DFT results

crystal & space group & system & theory & remark & theoretical widest gap near the Fermi level [eV] & theoretical gap between filled and empty levels [eV] & net spin moment of the cell [μB] & largest spin moment on one atom [μB] \\
\hline
Al$_{2}$InP$_{3}$ & P3m1, No. 156 & neutral V$_{Al}$ (site 1 of 4), calculated in a cell of 48 atoms & DSH & doubtful: the moment doesn't fit the electron count, so bands are partly filled on this k-mesh & 0.759 & 0.000 & 2 & 0.293 \\